Computed values

LAK on r²SCAN geometries run on In-Ga-O in the amorphous phase (In:Ga at. ratio 1:5), Ga atom (bonded to 5 O; 3.05 Å from the defect) at an O vacancy (charge +2; the missing O was bonded to 4 Ga; nearest metals Ga at 2.2 Å, Ga at 2.3 Å, Ga at 3.1 Å, Ga at 3.1 Å and Ga at 3.1 Å) (remark: such values missed their lab check; a learned potential made the glass; includes a lasting rearrangement of the glass; the sign means little, as η is near 1) finished: ⁷¹Ga quadrupolar coupling constant C_Q = 21.8 MHz
HSE06 on r²SCAN geometries run on amorphous Ga2O3 (a-Ga2O3), Ga atom (bonded to 4 O; 3.63 Å from the defect) at an O vacancy (charge 0; the missing O was bonded to 2 Ga; nearest metals Ga at 1.4 Å, Ga at 1.6 Å, Ga at 2.7 Å, Ga at 3.6 Å and Ga at 3.6 Å) (remark: such values missed their lab check; a learned potential made the glass) finished: ⁷¹Ga quadrupolar coupling constant C_Q = -12.7 MHz
r²SCAN with semicore states run on Ga-Zn-O in the amorphous phase (Ga:Zn at. ratio 5:1), Ga atom (bonded to 5 O at 1.86 to 2.00 Å), quenched structure 4, no defects (remark: such values missed their lab check; a learned potential made the glass) finished: ⁷¹Ga quadrupolar coupling constant C_Q = -15.7 MHz
HSE06 on r²SCAN geometries run on amorphous In-Ga-Zn oxide (In:Ga:Zn = 1:4:1), Ga atom (bonded to 4 O; 3.89 Å from the defect) at an O vacancy holding one H (charge +1; as H on metal; the missing O was bonded to 2 Ga; nearest metals Ga at 1.8 Å, Ga at 2.4 Å, Zn at 2.7 Å, Ga at 2.9 Å and Zn at 3.0 Å) (remark: such values missed their lab check; a learned potential made the glass) finished: ⁷¹Ga quadrupolar coupling constant C_Q = 9.6 MHz